Calculations on ordered Zr$_{0.2}$Ti$_{0.8}$C (space group #87) (spin-restricted) with r2SCAN meta-GGA yield a cell volume per atom of 10.8 Å³ per atom. Calculations on Heusler AlPt$_2$Sc with r2SCAN meta-GGA yield a cell volume per atom of 16.0 Å³ per atom.